First-principles data

tetragonal Sc4AlN5 in I4/m
functional: PBEsol
remark: doubtful: the gap is so narrow that the bands may be inverted
hole effective mass (harmonic mean over directions): 0.378 m₀

rhombohedral In5Al2As4P3 in R3m
functional: SevenNet-l3i5 (machine-learned potential)
remark: without LO-TO splitting
top zone-centre optical mode: 420 cm^-1

CaTiPd2 in P4/mmm
functional: PBEsol
lowest Γ-point phonon frequency excluding acoustic modes (imaginary reported as negative): 94.11 cm^-1
phonon-limited basal-plane resistivity at 300 K: 18.30 μΩ-cm
c-axis resistivity due to electron-phonon scattering at 300 K: 39.78 μΩ-cm
electron-phonon coupling constant λ: 0.312
300 K electron mean free path: 6.048 nm

orthorhombic BaYZn4 in Immm, keeping the CaYZn4 lattice
functional: r2SCAN
lowest Γ-point phonon frequency excluding acoustic modes (imaginary reported as negative): -62.79 cm^-1

tetragonal LaMnSi3 in I4mm
functional: HSE06
elastic tensor component C33: 159.5 GPa
elastic tensor component C44: 47.21 GPa
Poisson's ratio ν_H in the Hill approximation: 0.265
aggregate compressional wave velocity V_P: 5.875 km s⁻¹
transverse sound velocity v_t of the polycrystalline aggregate: 3.324 km s⁻¹
Debye temperature from elastic constants: 425.6 K

cubic CaAgRhH6 in F-43m, under uniaxial strain of +1.5% in the [001] direction, other dimensions fixed
functional: vdW-DF2
strain energy: 0.391 meV/atom
stress along the uniaxial loading direction (positive for tension): 1.157 GPa

orthorhombic Sr2ZnHg3Al4 in Amm2
functional: SCAN
remark: doubtful: it includes the strain energy of another functional's geometry
mixing energy relative to SrZn2Al2 and SrHg2Al2 in the I4/mmm structure: -8.762 meV/atom

orthorhombic Ta2IrCo5 in Amm2
functional: rev-vdW-DF2
formation energy per atom: -0.33 eV atom⁻¹

orthorhombic CoNiAgIr in Pmm2
functional: PET-OMat-S (machine-learned potential)
atomic volume: 13.8 Å3/atom

K2NbBiO6 in Fm-3m
functional: r2SCAN
lowest Γ-point phonon frequency excluding acoustic modes (imaginary reported as negative): 94.80 cm^-1
isotropic average of the lattice thermal conductivity tensor at 300 K: 9.240 W/(m K)
mean κ_lat of the monoisotopic crystal at T = 300 K: 9.277 W/(m K)

V2GaN MAX phase
functional: BLYP
density of states N(E) averaged over approximately E_F ± 0.2 eV: 0.812 states/eV per atom

trigonal CaAg2Se2 in P-3m1
functional: PBEsol
remark: without LO-TO splitting
top zone-centre optical mode: 189 cm^-1

half-Heusler TaIrSn
functional: AM05
hole effective mass (harmonic mean over directions): 0.686 m₀

ZrIrAs in F-43m, on the lattice of TiIrAs
functional: MS0
calculated energy gap: 1.23 eV

B5Bi2As2Sb in R3m, +2% biaxial strain in the (0001) plane
functional: B1WC
calculated energy gap: 1.00 eV

VNiIrPt in Pmmm
functional: HISS
remark: doubtful
atomic volume: 13.5 Å3/atom

trigonal Ga2Al2N3Sb in P3m1, at p = 5 GPa
functional: MS2
density of states N(E) averaged over approximately E_F ± 0.2 eV: 0.147 states/eV per atom

tetragonal SrCaW2O8 in I-4
functional: AM05
remark: doubtful
effective mass of electrons: 3.11 m₀

HfNiAs in P63/mmc
functional: HSE12s
lowest Γ-point phonon frequency excluding acoustic modes (imaginary reported as negative): 99.57 cm^-1

tetragonal Co3Cu in P4/mmm
functional: mBEEF
density of states N(E) averaged over approximately E_F ± 0.2 eV: 0.734 states/eV per atom
⟨v_F⟩: 3.635 10⁵ m/s
spin polarisation near the Fermi level: -62.17 %
maximum site-projected spin moment: 1.841 μB

WGe2 in I4/mmm, +1.5% uniaxial strain along [100]
functional: r2SCAN
density of states N(E) averaged over approximately E_F ± 0.2 eV: 0.206 states/eV per atom
⟨v_F⟩: 4.592 10⁵ m/s
strain energy: 3.060 meV/atom
stress along the uniaxial loading direction (positive for tension): 4.399 GPa

tetragonal Ir2Si in I4/mmm, keeping the Pt2Si lattice
functional: HSEsol
remark: without LO-TO splitting
top zone-centre optical mode: 360 cm^-1

AlB2-type NbB2 in P6/mmm, +1.6% biaxial strain in the (10-10) plane, other dimensions held
functional: HSE06
calculated energy gap: 0.00 eV
experimental value: unstrained NbB2 (AlB2 type, P6/mmm): band gap 0 eV (a metal, no gap)

orthorhombic Ta2NbAsP2 in Amm2, under uniaxial strain of -3% in the [001] direction, other dimensions fixed
functional: r2SCAN
average nearest-neighbour interatomic distance: 2.526 angstrom
shortest bond length from P to its first coordination sphere: 2.511 angstrom
largest P–ligand distance in the first coordination shell: 2.530 angstrom